Crystal  Space group  System  Functional  Separation between the most favourable binding site and the centre of the dislocation core [Å]
W  Im-3m  substitutional Cu on the W site at the 1/2⟨111⟩ edge dislocation, dislocation with b = 1/2⟨111⟩ lying along ⟨112⟩ in the (110) slip plane, defect–image distance 7.7 Å along the line  PBEsol  0.7